Relaxed structures from a DFT study of interstitial C near the interface of nitrided SiO2 on the polar faces of 4H-SiC

They can include metastable forms and reference structures, such as a clean host or a free molecule. Learned potentials proposed many of the starting structures, and made any amorphous part.

A periodic cell (C84H3N13O62Si122, charge +1, net moment 1 μB), relaxed in HSE06:
284
Lattice="11.0972 0 0 -0.4268 11.089 0 -0.4669 -0.38 26.8402" pbc="T T T"
C 7.965 0.687 0.638
C 2.025 2.056 0.742
C 3.277 7.287 0.713
C 0.191 7.937 0.706
C 10.113 2.929 0.827
C 6.326 6.512 0.772
C 1.2 5.053 0.885
N 8.36 8.784 0.926
N 5.396 9.559 0.907
N 10.532 10.97 0.94
N 5.001 1.374 0.96
N 7.088 3.595 0.993
N 4.184 4.279 1.001
N 9.238 5.817 1.036
N 2.442 10.245 0.971
Si 5.014 7.844 1.322
Si 10.036 9.279 1.338
Si 7.083 9.98 1.328
Si 1.574 0.319 1.399
Si 9.734 1.13 1.376
Si 6.654 1.908 1.423
Si 3.752 2.588 1.403
Si 8.034 7.068 1.437
Si 1.982 8.543 1.361
Si 4.129 10.75 1.405
Si 0.759 3.329 1.456
Si 8.766 4.135 1.471
Si 5.83 4.774 1.464
Si 2.934 5.512 1.452
Si -0.171 6.245 1.5
C 4.985 7.767 3.227
C 10.119 9.233 3.238
C 7.12 10.021 3.228
C 1.572 0.375 3.277
C 9.676 1.129 3.254
C 6.701 1.853 3.287
C 3.706 2.587 3.287
C 0.738 3.328 3.315
C 8.823 4.082 3.327
C 5.85 4.823 3.324
C 2.874 5.56 3.315
C -0.128 6.282 3.343
C 7.97 7.051 3.304
C 1.984 8.492 3.251
C 4.134 10.729 3.281
Si 6.266 0.133 3.917
Si 3.281 0.865 3.922
Si 0.297 1.601 3.917
Si 8.401 2.351 3.927
Si 5.416 3.09 3.933
Si 2.446 3.826 3.938
Si 10.541 4.557 3.949
Si 7.549 5.324 3.949
Si 4.575 6.057 3.93
Si 1.584 6.782 3.933
Si 9.682 7.532 3.933
Si 6.689 8.287 3.895
Si 3.701 8.999 3.892
Si 0.717 9.733 3.901
Si 8.832 10.478 3.882
C 6.271 0.133 5.806
C 3.286 0.869 5.807
C 0.297 1.603 5.798
C 8.408 2.347 5.807
C 5.428 3.091 5.811
C 2.443 3.83 5.814
C 10.545 4.564 5.82
C 7.553 5.32 5.821
C 4.576 6.058 5.81
C 1.584 6.787 5.815
C 9.683 7.533 5.811
C 6.69 8.277 5.792
C 3.706 8.999 5.791
C 0.723 9.731 5.79
C 8.832 10.475 5.776
Si 1.579 0.365 6.417
Si 9.687 1.105 6.414
Si 6.702 1.856 6.437
Si 3.723 2.597 6.43
Si 0.733 3.331 6.427
Si 8.83 4.081 6.425
Si 5.848 4.821 6.44
Si 2.872 5.559 6.431
Si -0.131 6.3 6.426
Si 7.975 7.045 6.437
Si 4.989 7.779 6.436
Si 2.004 8.509 6.44
Si 10.115 9.253 6.43
Si 7.125 9.993 6.427
Si 4.136 10.724 6.433
C 1.584 0.361 8.291
C 9.69 1.1 8.285
C 6.705 1.86 8.319
C 3.732 2.601 8.302
C 0.736 3.334 8.301
C 8.826 4.087 8.29
C 5.847 4.819 8.322
C 2.878 5.56 8.304
C -0.134 6.306 8.297
C 7.981 7.043 8.322
C 4.991 7.775 8.321
C 2.005 8.508 8.332
C 10.119 9.257 8.317
C 7.126 9.991 8.313
C 4.138 10.724 8.323
Si -0.115 -0.108 8.945
Si 7.986 0.627 8.944
Si 4.996 1.363 8.95
Si 2.035 2.075 8.897
Si 10.093 2.836 8.874
Si 7.131 3.591 8.945
Si 1.164 5.094 8.898
Si 9.268 5.803 8.941
Si 8.413 8.77 8.949
Si 4.144 4.325 8.958
Si 6.272 6.545 8.954
Si 3.287 7.276 8.967
Si 0.292 8.019 8.961
Si 5.42 9.492 8.957
Si 2.429 10.232 8.967
C 10.088 2.835 10.718
C -0.104 -0.098 10.845
C 7.991 0.633 10.835
C 4.994 1.365 10.84
C 2.049 2.064 10.754
C 7.141 3.597 10.834
C 1.168 5.107 10.755
C 9.274 5.801 10.837
C 6.278 6.545 10.844
C 8.419 8.779 10.838
C 4.149 4.327 10.861
C 3.282 7.269 10.869
C 0.282 8.015 10.864
C 5.416 9.483 10.852
C 2.426 10.227 10.874
Si 0.735 3.333 11.146
Si 9.714 1.143 11.436
Si 6.703 1.872 11.441
Si 8.869 4.064 11.438
Si 7.994 7.048 11.438
Si 1.594 0.394 11.511
Si 3.707 2.599 11.467
Si 5.868 4.822 11.48
Si 2.847 5.538 11.494
Si -0.119 6.274 11.49
Si 4.989 7.751 11.496
Si 1.987 8.493 11.492
Si 10.124 9.279 11.478
Si 7.123 9.999 11.456
Si 4.143 10.725 11.467
C 0.74 3.327 12.869
C 9.735 1.172 13.329
C 6.69 1.885 13.307
C 8.005 7.061 13.301
C 7.118 10.009 13.339
C 3.693 2.614 13.373
C 8.909 4.052 13.352
C 5.912 4.834 13.389
C 2.83 5.5 13.428
C -0.127 6.249 13.438
C 4.974 7.723 13.414
C 1.972 8.482 13.376
C 10.123 9.312 13.385
C 4.144 10.712 13.357
C 1.599 0.418 13.5
Si 6.266 0.162 13.941
Si 0.364 1.841 13.893
Si 8.415 2.361 13.912
Si 2.215 3.735 13.885
Si -0.369 4.38 13.893
Si 7.671 5.333 13.918
Si 3.69 8.982 13.927
Si 8.815 10.553 13.932
Si 3.345 0.891 14.009
Si 5.429 3.131 13.98
Si 4.558 5.964 14.048
Si 9.685 7.583 13.952
Si 6.706 8.265 13.967
Si 1.566 6.726 14.075
Si 0.727 9.743 14.073
C 0.737 3.301 15.182
H 6.719 8.263 15.448
O 7.965 5.457 15.532
O 3.491 8.939 15.549
O 3.666 0.976 15.632
O 8.408 2.198 15.551
O 8.576 10.738 15.567
N 6.327 0.416 15.686
N 5.394 3.114 15.741
O 4.565 5.686 15.69
N 9.52 7.779 15.666
N 0.75 9.426 15.824
N 1.623 6.783 15.851
Si 7.952 0.76 16.163
Si 5.087 1.476 16.277
H 0.72 3.274 16.27
Si 2.14 8.414 16.273
Si 8.998 6.325 16.42
Si 5.033 4.505 16.716
O 10.361 5.449 16.709
Si -0.611 8.778 16.695
Si 0.611 6.262 17.176
O 7.996 0.868 17.744
O 6.143 5.177 17.705
O 8.232 6.785 17.739
O 0.042 7.694 17.726
O 3.945 3.949 17.825
O 2.631 8.323 17.794
O 9.765 9.694 17.83
O 4.956 1.538 17.897
Si 6.873 6.377 18.488
O 1.146 5.662 18.614
O 5.939 7.698 18.617
Si 4.001 2.589 18.705
O 0.258 0.686 18.82
O 2.518 1.971 18.812
Si 7.64 0.398 19.223
O 2.041 10.386 19.198
Si 10.011 10.491 19.201
Si 2.481 8.833 19.295
O 6.05 10.359 19.258
Si 1.754 0.726 19.441
Si 5.537 8.863 19.658
O 9.01 -0.213 19.82
O 7.417 5.901 19.93
Si 0.68 6.398 20.019
O 3.956 8.835 19.956
O 7.381 1.746 20.076
O 10.135 6.268 20.118
O 1.459 7.844 20.086
O 4.537 2.752 20.215
O -0.345 9.832 20.529
Si 8.79 5.571 20.714
O 8.882 3.934 20.759
O 6.272 8.478 21.045
O 1.589 0.835 21.066
Si 7.854 2.781 21.225
O 1.157 5.681 21.401
Si 5.084 2.616 21.717
Si 0.315 10.713 21.735
O 6.49 3.425 21.81
O 5.465 1.096 22.169
O 8.564 6.097 22.219
O 7.601 10.423 22.216
O 8.59 1.912 22.41
Si 6.589 9.169 22.436
O 10.6 0.247 22.568
Si 9.046 0.43 22.736
O 3.978 3.103 22.765
O 1.251 9.952 22.805
Si 1.269 5.773 23.002
O 5.284 9.776 23.147
O 7.318 8.139 23.39
Si 5.287 0.197 23.49
O 1.829 4.361 23.521
Si 7.724 6.585 23.483
O 2.306 6.916 23.47
O 6.394 5.692 23.692
O -0.113 6.077 23.773
O 3.748 0.212 23.889
Si 3.176 3.665 24.037
Si 2.041 10.367 24.167
C 8.9 -0.24 24.652
O 6.235 0.711 24.739
O 4.569 7.316 24.666
O 4.188 4.683 24.776
Si 5.279 5.867 24.84
O 8.629 6.557 24.8
Si 2.975 7.519 24.799
O 2.556 9.056 24.922
O 9.148 9.967 24.998
O 1.519 0.147 25.131
O 2.646 2.545 25.078
Si 10.099 6.032 25.123
O -0.043 2.15 25.238
O 8.351 2.193 25.311
O 9.9 4.442 25.474
Si 7.538 0.827 25.672
Si 1.443 1.659 25.712
Si 9.749 2.886 25.86
O 2.541 6.72 26.146
O 6.088 5.883 26.228
O -0.318 7.114 26.156
H 0.776 4.684 26.636

A periodic cell (C84H3N13O62Si122, charge +1, net moment 1 μB), relaxed in HSE06:
284
Lattice="11.0972 0 0 -0.4268 11.089 0 -0.4669 -0.38 26.8402" pbc="T T T"
C 7.963 0.656 0.657
C 3.284 7.27 0.717
C 0.19 7.907 0.71
C 2.035 2.036 0.752
C 10.109 2.892 0.807
C 6.329 6.497 0.781
C 1.197 5.03 0.883
N 8.364 8.76 0.944
N 5.397 9.537 0.918
N 10.537 10.945 0.95
N 5.001 1.351 0.965
N 7.092 3.577 0.991
N 4.188 4.258 1.006
N 9.241 5.797 1.039
N 2.444 10.222 0.973
Si 5.019 7.829 1.332
Si 10.039 9.257 1.338
Si 7.089 9.969 1.333
Si 1.574 0.297 1.399
Si 9.724 1.1 1.374
Si 6.67 1.877 1.406
Si 3.759 2.566 1.41
Si 0.752 3.303 1.444
Si 2.936 5.49 1.447
Si 8.039 7.049 1.444
Si 1.983 8.522 1.36
Si 4.133 10.731 1.407
Si 8.771 4.106 1.455
Si 5.838 4.752 1.463
Si -0.171 6.221 1.503
C 4.988 7.749 3.236
C 10.123 9.213 3.244
C 7.122 9.999 3.24
C 1.577 0.356 3.282
C 9.681 1.109 3.26
C 6.703 1.837 3.285
C 3.711 2.57 3.295
C 0.738 3.308 3.311
C 8.828 4.06 3.321
C 5.853 4.805 3.327
C 2.875 5.542 3.314
C -0.125 6.261 3.349
C 7.974 7.031 3.312
C 1.986 8.473 3.255
C 4.137 10.711 3.286
Si 6.27 0.118 3.916
Si 3.284 0.848 3.924
Si 0.299 1.582 3.916
Si 8.403 2.331 3.923
Si 5.422 3.071 3.932
Si 2.447 3.808 3.934
Si 10.543 4.535 3.946
Si 7.554 5.303 3.946
Si 4.578 6.039 3.93
Si 1.586 6.764 3.932
Si 9.686 7.513 3.934
Si 6.693 8.27 3.9
Si 3.704 8.983 3.894
Si 0.72 9.716 3.902
Si 8.835 10.46 3.883
C 6.274 0.12 5.811
C 3.29 0.856 5.813
C 0.302 1.589 5.803
C 8.411 2.332 5.81
C 5.431 3.077 5.815
C 2.445 3.817 5.816
C 10.548 4.548 5.823
C 7.557 5.304 5.824
C 4.579 6.043 5.814
C 1.587 6.773 5.819
C 9.687 7.518 5.816
C 6.693 8.261 5.8
C 3.71 8.986 5.797
C 0.728 9.717 5.796
C 8.836 10.46 5.782
Si 1.583 0.352 6.417
Si 9.691 1.091 6.412
Si 6.706 1.843 6.437
Si 3.727 2.584 6.429
Si 0.736 3.317 6.426
Si 8.833 4.066 6.424
Si 5.851 4.807 6.44
Si 2.875 5.545 6.431
Si -0.128 6.285 6.425
Si 7.978 7.03 6.437
Si 4.992 7.765 6.437
Si 2.008 8.495 6.44
Si 10.119 9.239 6.43
Si 7.128 9.979 6.427
Si 4.14 10.711 6.434
C 1.589 0.351 8.296
C 9.694 1.091 8.289
C 6.708 1.85 8.324
C 3.736 2.591 8.307
C 0.741 3.324 8.306
C 8.83 4.076 8.294
C 5.85 4.809 8.328
C 2.881 5.55 8.31
C -0.13 6.295 8.3
C 7.984 7.031 8.327
C 4.994 7.764 8.327
C 2.01 8.498 8.337
C 10.124 9.246 8.321
C 7.129 9.981 8.318
C 4.142 10.714 8.329
Si -0.11 -0.118 8.943
Si 7.99 0.617 8.942
Si 2.04 2.066 8.899
Si 10.097 2.827 8.873
Si 7.134 3.581 8.946
Si 1.168 5.084 8.899
Si 9.271 5.793 8.941
Si 8.416 8.76 8.947
Si 5 1.354 8.952
Si 4.147 4.316 8.96
Si 6.275 6.536 8.955
Si 3.29 7.267 8.97
Si 0.297 8.008 8.959
Si 5.423 9.483 8.957
Si 2.434 10.223 8.969
C 10.093 2.831 10.721
C -0.098 -0.104 10.846
C 7.996 0.627 10.838
C 4.999 1.359 10.848
C 2.054 2.06 10.761
C 7.144 3.591 10.841
C 1.172 5.101 10.761
C 9.277 5.795 10.841
C 8.423 8.772 10.84
C 4.152 4.323 10.869
C 6.28 6.54 10.85
C 3.284 7.264 10.878
C 0.289 8.007 10.865
C 5.42 9.476 10.857
C 2.432 10.221 10.883
Si 0.74 3.328 11.149
Si 9.72 1.139 11.428
Si 6.708 1.866 11.445
Si 8.873 4.059 11.438
Si 7.997 7.042 11.438
Si 1.6 0.389 11.512
Si 3.712 2.595 11.472
Si 5.871 4.818 11.481
Si 2.849 5.535 11.499
Si -0.116 6.269 11.49
Si 4.991 7.746 11.501
Si 1.989 8.488 11.497
Si 10.132 9.271 11.467
Si 7.127 9.993 11.451
Si 4.15 10.72 11.472
C 0.746 3.327 12.874
C 9.743 1.168 13.322
C 6.697 1.882 13.32
C 8.008 7.059 13.304
C 7.126 10.005 13.338
C 3.7 2.615 13.386
C 8.912 4.05 13.359
C 5.915 4.835 13.395
C 2.83 5.502 13.442
C -0.127 6.248 13.445
C 4.975 7.723 13.426
C 1.97 8.484 13.39
C 10.135 9.304 13.372
C 4.156 10.71 13.369
C 1.608 0.419 13.51
Si 6.281 0.156 13.948
Si 0.37 1.841 13.895
Si 8.427 2.357 13.91
Si 2.218 3.736 13.893
Si -0.366 4.38 13.896
Si 7.673 5.332 13.92
Si 3.689 8.982 13.937
Si 8.834 10.541 13.897
Si 3.357 0.891 14.017
Si 5.438 3.134 13.986
Si 9.688 7.585 13.95
Si 6.71 8.262 13.968
Si 4.56 5.964 14.055
Si 1.562 6.728 14.083
Si 0.725 9.751 14.077
C 0.735 3.304 15.189
H 6.726 8.266 15.45
O 7.956 5.462 15.54
O 8.633 10.7 15.541
O 3.704 0.976 15.639
O 8.446 2.177 15.556
O 3.469 8.956 15.561
N 6.373 0.41 15.712
O 4.571 5.684 15.7
N 9.508 7.8 15.669
N 5.425 3.12 15.755
N 0.721 9.457 15.846
N 1.591 6.803 15.863
Si 8.018 0.722 16.131
Si 5.122 1.48 16.278
H 0.716 3.281 16.277
Si 2.116 8.429 16.278
Si 8.975 6.349 16.422
Si 5.05 4.513 16.728
O 10.333 5.483 16.747
Si 10.445 8.815 16.705
Si 0.582 6.305 17.198
O 8.225 0.731 17.72
O 6.135 5.213 17.736
O 8.195 6.843 17.721
O 0.015 7.748 17.743
O 3.972 3.942 17.841
O 2.627 8.297 17.794
O 4.99 1.53 17.903
O 9.681 9.715 17.891
Si 6.833 6.461 18.476
O 1.119 5.713 18.636
O 5.874 7.771 18.557
O 2.513 1.965 18.743
Si 4.01 2.573 18.703
O 0.217 0.749 18.838
Si 7.576 0.497 19.133
O 1.959 10.384 19.096
O 6.088 10.406 19.195
Si 10.025 10.533 19.209
Si 2.466 8.857 19.273
Si 1.752 0.743 19.405
Si 5.517 8.923 19.624
O 7.242 1.908 19.786
O 3.942 8.959 19.93
O 9.017 0.02 20.028
O 7.373 6.117 19.956
Si 0.667 6.449 20.045
O 10.115 6.403 20.119
O 1.474 7.883 20.111
O 4.475 2.679 20.236
O 8.805 4.051 20.441
O -0.37 9.837 20.507
Si 8.764 5.675 20.655
O 1.63 0.809 21.03
Si 7.792 2.917 20.953
O 6.299 8.589 20.979
O 1.114 5.702 21.412
Si 5.099 2.605 21.72
O 6.472 3.487 21.671
Si 0.323 10.726 21.732
Si 9.063 0.405 21.779
O 8.628 1.922 21.921
O 5.562 1.115 22.182
O 8.577 5.952 22.224
O 7.602 10.448 22.329
O 10.519 0.278 22.394
Si 6.596 9.171 22.434
O 4.034 3.099 22.791
O 1.217 9.977 22.82
Si 1.26 5.748 23.022
O 5.272 9.756 23.113
O 7.308 8.036 23.252
Si 5.338 0.191 23.502
O 1.867 4.333 23.477
Si 7.727 6.507 23.464
O 2.28 6.908 23.479
O 6.397 5.623 23.7
O 3.767 0.22 23.804
O -0.117 5.997 23.805
Si 3.2 3.654 24.05
Si 2.075 10.382 24.159
O 4.579 7.293 24.622
O 6.252 0.655 24.763
O 4.181 4.683 24.803
Si 5.287 5.852 24.846
O 8.623 6.535 24.782
Si 2.99 7.515 24.789
O 2.606 9.063 24.882
O 9.212 9.76 24.876
O 1.577 0.147 25.144
O 2.69 2.535 25.091
Si 10.069 5.965 25.144
C 8.121 10.127 25.081
O 8.447 1.988 25.219
O 0.03 2.185 25.233
O 9.819 4.375 25.463
Si 7.64 0.606 25.624
Si 1.479 1.656 25.726
Si 9.743 2.793 25.817
O 2.558 6.735 26.144
O 6.091 5.893 26.233
O -0.332 7.048 26.17
H 0.762 4.66 26.633

A periodic cell (C84H3N13O62Si122), relaxed in HSE06:
284
Lattice="11.0972 0 0 -0.4268 11.089 0 -0.4669 -0.38 26.8402" pbc="T T T"
C 7.953 0.692 0.661
C 2.024 2.061 0.746
C 3.273 7.29 0.717
C 0.186 7.939 0.703
C 10.111 2.931 0.835
C 6.322 6.515 0.776
C 1.197 5.056 0.893
N 8.351 8.785 0.939
N 5.391 9.563 0.916
N 4.995 1.376 0.972
N 7.084 3.6 1.01
N 4.182 4.282 1.01
N 9.232 5.821 1.046
N 2.437 10.249 0.979
N 10.532 10.979 0.96
Si 5.011 7.85 1.321
Si 10.029 9.289 1.316
Si 7.084 9.998 1.326
Si 1.566 0.325 1.398
Si 9.718 1.131 1.373
Si 6.662 1.901 1.419
Si 3.749 2.588 1.404
Si 8.03 7.075 1.439
Si 1.976 8.548 1.358
Si 4.126 10.756 1.405
Si 0.752 3.329 1.455
Si 8.763 4.133 1.469
Si 5.83 4.775 1.467
Si 2.931 5.514 1.453
Si -0.177 6.248 1.498
C 4.981 7.77 3.231
C 10.115 9.235 3.234
C 7.115 10.022 3.237
C 1.571 0.378 3.283
C 9.673 1.132 3.262
C 6.694 1.858 3.295
C 3.703 2.59 3.294
C 0.735 3.33 3.32
C 8.82 4.083 3.332
C 5.845 4.827 3.331
C 2.87 5.562 3.32
C -0.131 6.284 3.346
C 7.966 7.053 3.31
C 1.981 8.494 3.253
C 4.131 10.731 3.287
Si 6.264 0.137 3.917
Si 3.278 0.868 3.923
Si 0.293 1.602 3.917
Si 8.396 2.351 3.927
Si 5.414 3.091 3.934
Si 2.443 3.828 3.937
Si 10.538 4.558 3.947
Si 7.546 5.326 3.949
Si 4.572 6.06 3.93
Si 1.58 6.784 3.93
Si 9.679 7.536 3.928
Si 6.686 8.291 3.895
Si 3.698 9.002 3.89
Si 0.711 9.736 3.896
Si 8.83 10.48 3.879
C 6.268 0.135 5.81
C 3.284 0.871 5.811
C 0.295 1.604 5.803
C 8.405 2.348 5.812
C 5.424 3.093 5.816
C 2.441 3.832 5.817
C 10.543 4.565 5.823
C 7.55 5.321 5.825
C 4.573 6.06 5.813
C 1.581 6.788 5.817
C 9.681 7.534 5.812
C 6.687 8.277 5.796
C 3.703 9 5.794
C 0.721 9.733 5.792
C 8.83 10.475 5.779
Si 1.576 0.366 6.415
Si 9.685 1.106 6.412
Si 6.699 1.858 6.437
Si 3.721 2.598 6.429
Si 0.731 3.332 6.425
Si 8.827 4.082 6.424
Si 5.845 4.822 6.439
Si 2.87 5.561 6.43
Si -0.134 6.301 6.424
Si 7.973 7.047 6.435
Si 4.987 7.781 6.435
Si 2.001 8.51 6.437
Si 10.113 9.254 6.428
Si 7.123 9.994 6.425
Si 4.134 10.725 6.432
C 1.583 0.361 8.292
C 9.688 1.1 8.287
C 6.703 1.86 8.321
C 3.73 2.601 8.304
C 0.735 3.334 8.303
C 8.825 4.087 8.292
C 5.845 4.82 8.323
C 2.876 5.56 8.305
C -0.135 6.306 8.297
C 7.979 7.043 8.324
C 4.989 7.775 8.323
C 2.003 8.508 8.333
C 10.118 9.257 8.318
C 7.125 9.992 8.315
C 4.136 10.724 8.325
Si -0.117 -0.108 8.944
Si 7.985 0.627 8.943
Si 4.994 1.363 8.949
Si 2.033 2.074 8.896
Si 10.091 2.835 8.873
Si 7.129 3.591 8.944
Si 1.162 5.094 8.897
Si 9.266 5.803 8.94
Si 8.412 8.77 8.948
Si 4.142 4.325 8.957
Si 6.271 6.545 8.953
Si 3.286 7.276 8.965
Si 0.291 8.019 8.96
Si 5.418 9.492 8.956
Si 2.428 10.232 8.965
C 10.087 2.834 10.718
C -0.105 -0.099 10.845
C 7.991 0.632 10.835
C 4.993 1.363 10.84
C 2.048 2.063 10.754
C 7.14 3.596 10.834
C 1.167 5.105 10.754
C 9.273 5.8 10.836
C 6.278 6.544 10.843
C 8.418 8.778 10.838
C 4.149 4.326 10.861
C 3.282 7.267 10.868
C 0.282 8.014 10.864
C 5.416 9.482 10.852
C 2.425 10.226 10.874
Si 0.735 3.332 11.145
Si 9.713 1.142 11.436
Si 6.702 1.871 11.44
Si 8.868 4.063 11.437
Si 7.993 7.047 11.437
Si 1.593 0.392 11.511
Si 3.706 2.598 11.466
Si 5.868 4.821 11.479
Si 2.847 5.537 11.492
Si -0.12 6.272 11.489
Si 4.989 7.749 11.495
Si 1.987 8.491 11.49
Si 10.123 9.278 11.479
Si 7.122 9.998 11.455
Si 4.142 10.724 11.467
C 0.74 3.325 12.868
C 9.734 1.17 13.328
C 6.689 1.884 13.305
C 8.006 7.059 13.299
C 7.117 10.008 13.337
C 3.693 2.612 13.373
C 8.908 4.051 13.351
C 5.912 4.833 13.389
C 2.83 5.497 13.425
C -0.127 6.246 13.435
C 4.976 7.719 13.412
C 1.974 8.477 13.372
C 10.124 9.311 13.385
C 4.143 10.709 13.355
C 1.6 0.415 13.5
Si 6.265 0.161 13.94
Si 0.364 1.838 13.892
Si 8.414 2.359 13.911
Si 2.215 3.733 13.884
Si -0.369 4.378 13.893
Si 7.671 5.332 13.919
Si 3.691 8.978 13.925
Si 8.813 10.553 13.934
Si 3.345 0.889 14.01
Si 5.429 3.13 13.982
Si 4.558 5.961 14.049
Si 9.686 7.581 13.951
Si 6.706 8.263 13.966
Si 1.566 6.721 14.073
Si 0.732 9.737 14.071
C 0.737 3.299 15.18
H 6.72 8.261 15.446
O 8.406 2.199 15.547
O 7.966 5.458 15.53
O 3.497 8.926 15.546
O 3.667 0.976 15.63
O 8.569 10.741 15.565
N 6.323 0.417 15.68
N 5.395 3.114 15.74
O 4.563 5.681 15.688
N 9.524 7.777 15.662
N 1.623 6.768 15.845
N 0.764 9.411 15.816
Si 7.947 0.762 16.168
Si 5.087 1.476 16.279
H 0.72 3.271 16.268
Si 2.149 8.395 16.273
Si 8.996 6.327 16.423
Si 5.036 4.504 16.722
O 10.357 5.445 16.705
Si -0.598 8.772 16.689
Si 0.612 6.25 17.178
O 7.97 0.884 17.742
O 6.147 5.186 17.699
O 8.226 6.796 17.733
O 0.046 7.684 17.718
O 3.953 3.945 17.831
O 2.642 8.282 17.788
O 9.796 9.705 17.805
O 4.963 1.538 17.895
Si 6.873 6.384 18.498
O 1.144 5.649 18.612
O 5.932 7.697 18.628
Si 4.007 2.582 18.714
O 0.26 0.697 18.816
O 2.525 1.959 18.79
O 2.033 10.369 19.125
Si 7.636 0.389 19.226
O 6.033 10.361 19.238
Si 10.022 10.49 19.192
Si 2.478 8.823 19.281
Si 1.763 0.711 19.424
Si 5.532 8.87 19.671
O 9.004 -0.255 19.761
O 7.425 5.899 19.928
O 3.946 8.838 19.95
Si 0.678 6.387 20.023
O 7.387 1.732 20.078
O 10.135 6.251 20.113
O 1.457 7.833 20.072
O 4.534 2.742 20.223
O -0.324 9.83 20.506
O 8.884 3.915 20.739
Si 8.792 5.545 20.718
O 1.642 0.801 21.044
O 6.258 8.498 21.055
Si 7.874 2.751 21.246
O 1.16 5.679 21.404
Si 5.099 2.613 21.727
Si 0.309 10.722 21.731
O 6.5 3.426 21.794
O 7.648 10.445 22.138
O 5.467 1.1 22.187
O 8.57 6.062 22.223
O 8.596 1.909 22.424
Si 6.648 9.218 22.425
O 10.613 0.304 22.506
O 3.99 3.121 22.766
O 1.244 9.95 22.801
Si 9.061 0.422 22.852
Si 1.27 5.769 23.01
O 5.349 9.801 23.177
O 7.356 8.143 23.35
Si 5.311 0.21 23.526
O 1.834 4.357 23.521
Si 7.73 6.594 23.474
O 2.311 6.91 23.474
O 6.388 5.716 23.688
O -0.111 6.071 23.777
O 3.754 0.188 23.875
Si 3.185 3.669 24.041
Si 2.034 10.367 24.16
C 8.88 -0.205 24.653
O 4.565 7.329 24.688
O 6.196 0.76 24.787
O 4.187 4.698 24.781
Si 5.281 5.881 24.841
O 8.623 6.545 24.8
Si 2.968 7.524 24.805
O 2.531 9.053 24.929
O 9.165 9.963 24.989
O 1.533 0.158 25.134
O 2.655 2.554 25.087
Si 10.092 6.027 25.123
O -0.037 2.173 25.25
O 8.321 2.218 25.347
O 9.903 4.445 25.492
Si 7.59 0.755 25.641
Si 1.441 1.667 25.708
Si 9.725 2.879 25.854
O 6.088 5.886 26.234
O 2.535 6.718 26.152
O -0.315 7.101 26.161
H 0.767 4.683 26.643
